* Ti₆NiPt₅ [C2/m]: DFT-r2SCAN formation energy -0.88 eV atom⁻¹
* SrPtGe₂ [R-3m]: DFT-r2SCAN formation energy -0.74 eV atom⁻¹
* Fe₂CuGa [P4/mmm]: DFT-r2SCAN formation energy -0.06 eV atom⁻¹
* Bi4ZnO9 [P2/c]: DFT-r2SCAN formation energy -1.11 eV atom⁻¹